Calculated properties

Formula; Space group; System; Functional; Remark; Aluminum-27 A-tensor principal value closest to zero [MHz]; Principal ²⁷Al hyperfine coupling of second-largest magnitude [MHz]; Largest-magnitude principal component of A(²⁷Al) [MHz]
wurtzite AlN; P63mc; O on N's site, charge 0, spin 1/2, about Cs symmetry, nucleus: Al with 4 N at 1.87 to 1.91 Å, 3.11 Å from the atom with the most spin, mean of 2 alike; DFT-HSE06; "this charge is never the stable one; the isotropic part lacks core polarization"; 28.3; 28.6; 32.4